DFT results

WIr$_{2}$Ni (P4/mmm) was studied in DFT (r2SCAN), where its V/N equals 14 Å3/atom. Within DD-r²SCANH, AgCuCdSiSe$_{4}$ (I-4) (+1.2% uniaxial strain along [110]) is found to have a computed minimum vertical band gap of 1.406 eV. Within DFT (r2SCAN), VRuCoSi3 (R3m) (at 6 GPa) is found to have a volumetric change of -2.913 %. CuInSiO4 (Imma) was studied in DFT (PBEsol) (remark: without LO-TO splitting), where its highest optical phonon frequency at Γ equals 922 cm-1.